HSE12s run on AuCrSc2C (P4/mmm), at 4 GPa (remark: doubtful: differences from other cells or methods may come from unequal k-meshes, smearings or other settings) finished: largest single-site spin moment (m_max) = 2.804 μ_B
SCAN+rVV10 run on Cs2BaMnBr6 (P-3m1) finished: largest single-site spin moment (m_max) = 4.520 μ_B
r²SCAN+D4 run on CuC4N2H4Cl2 (C2/m) finished: largest single-site spin moment (m_max) = 0.608 μ_B
vdW-DF-cx run on Bi2Fe2O7 (C2/m) finished: largest single-site spin moment (m_max) = 2.452 μ_B